DFT-PBE gives V_O^{0} (3-fold site) in CdZnSnO4 (Pmma, no. 51) (calculated in a cell of 28 atoms) a mean radial displacement of the defect's first coordination shell (positive outward) of -0.094 Å and a displacement d_max of the most displaced host atom of 0.226 Å.
rev-vdW-DF2 predicts that a 2D sheet of BAs (P63/mmc, no. 194) (3 ML) has a cleavage energy of 0.32 J/m2.
DFT (LDA) gives the (1 1 0) VTaC2 surface (P4/mmm, no. 123) (thickness t = 6.5 Å) (remark: doubtful: it includes the strain energy of another functional's geometry) a γ_surf of 1.95 J/m2.
DFT (r2SCAN) predicts that In5AlN6 (P31m, no. 157) has a volumetric mass density of 6.488 g cm⁻³, a mean nearest-neighbour (NN) spacing of 2.044 Å, an a of 6.013 Å, a length of lattice vector c of 5.601 Å and an average bond length from In to its 4 closest atoms of 2.165 Å.